First-principles data

| Compound | Space group | Theory | Result |
|---|---|---|---|
| Ca₂(OH)₄·3H₂O | #5 | r2SCAN+D3 | cell volume per atom 9.0 Å3/atom |
| Ba₂MgRhSn₂ | #129 | r2SCAN | shear elastic modulus 8 GPa; modulus of elasticity in tension 22 GPa |